{"formula": "BaCuBi", "sg": "P63/mmc", "case": "r2SCAN structure", "xc": "r2SCAN with spin–orbit coupling + Boltzmann transport with a constant mean free path", "remark": "the same calculation in r2SCAN missed its lab check; without dispersion, so weakly bound layers or chains may lie too far apart; its Fermi surface is small, so slight doping could change this greatly; it has a gap, or nearly one, in some functional, so may be no metal; so anisotropic that a polycrystal's value can lie far from the mean", "ordinary low-field Hall coefficient R_H for B ∥ a at 295 K (negative for electrons) [×10⁻¹⁰ m³/C]": -251, "R_H (ordinary, B → 0, B ∥ c, T = 295 K, negative if electron-like) [×10⁻¹⁰ m³/C]": 67.3, "ordinary Hall effect (OHE) coefficient averaged over orientations at 295 K (weak field, negative for electrons) [×10⁻¹⁰ m³/C]": -145}
{"formula": "amorphous SiO2 surface carrying 4.1 × 10¹⁴ OH/cm²", "case": "band of the torsion of OH bonded to Si (one mode per cell) at the reacting site before the step O-H* + SiH3(NiPr2) → O-SiH3* + HNiPr2, 1.5 nm² cell", "xc": "r2SCAN+rVV10", "remark": "not checked against measurements; one small patch, and a learned potential made the glass; less sure, as it couples to atoms that were held", "integrated IR absorption intensity per cell, polarised along the surface normal [km/mol]": 18}
{"formula": "InGaZnO4 in the amorphous phase", "case": "Zn atom (neighbours O at 2.02, 2.04, 2.06, 2.18 and 2.19 Å; nearest metal In at 3.01 Å; 2.25 Å from the defect) at interstitial H (charge +1; as a hydroxyl; nearest metals Zn at 2.2 Å, In at 2.6 Å, Ga at 2.7 Å, In at 2.8 Å and Ga at 2.9 Å)", "xc": "r2SCAN ΔSCF", "remark": "not checked against measurements; a learned potential made the glass; without the cell's charged background, about 0.2 eV higher per unit of positive charge", "Zn 2p core-level binding energy shift relative to the Zn average in the defect-free film [eV]": 0.42}
{"formula": "gaseous GaMe(hfac)", "case": "name: (hexafluoroacetylacetonato)(methyl)gallium", "xc": "PBE0-D3(BJ)//ωB97X-D3(BJ)", "remark": "not checked against measurements", "vertical IE [eV]": 7.21, "adiabatic ionization energy (AIE) [eV]": 6.74, "electron affinity (vertical) [eV]": 0.66}
{"formula": "amorphous ternary oxide containing indium and gallium in a mole ratio of 3 to 1", "case": "O atom (bonded to 3 In and 1 Ga; 2.55 Å from the defect) at interstitial H (charge -1; as H on metal; nearest metals In at 1.8 Å, In at 2.0 Å, Ga at 2.4 Å, In at 2.9 Å and In at 3.5 Å)", "xc": "r2SCAN", "remark": "not checked against measurements; a learned potential made the glass; usually not the lowest form at this charge; includes a lasting rearrangement of the glass; without the cell's charged background, about 0.2 eV higher per unit of positive charge; with the core hole its sign may differ", "O 1s BE shift (initial state only) vs. mean O BE of the defect-free film [eV]": 0.17, "initial-state chemical shift of the O 1s XPS binding energy from the same atom's defect-free value [eV]": -0.10}
{"formula": "the reaction BHF* → BF* + H* on Mo(321)", "xc": "RPBE//rev-vdW-DF2", "activation energy (E_a) relative to the adsorbed reactant state [eV]": 0.09}
{"formula": "reaction SiH2SiH2* → 2 SiH2* on Si-terminated hexagonal MoSi2(10-11)", "xc": "r2SCAN+rVV10//rev-vdW-DF2", "remark": "not checked against measurements", "reaction energy at infinite separation of the adsorbed species [eV]": -0.27}
{"formula": "RhSi", "sg": "P213", "case": "free-standing 0.81 nm thick (111) film, 12 atomic layers, unlike faces with the top one Rh-terminated and cut 0.81 Å above the next Si layer", "xc": "RPBE on rescaled r2SCAN geometries", "remark": "this method missed its lab check on elements' work functions", "average work function of the top and bottom surfaces [eV]": 4.69}